HSE06 predicts that LuAlO3 (I41/a, No. 88) has a theoretical least direct gap of 6.47 eV, a density of 7.37 g/cm³ and an energy above competing phases of 21 meV/atom. In the lab, LuAlO3 (perovskite, Pnma) shows a density of 8.34 g/cm³ (single crystal).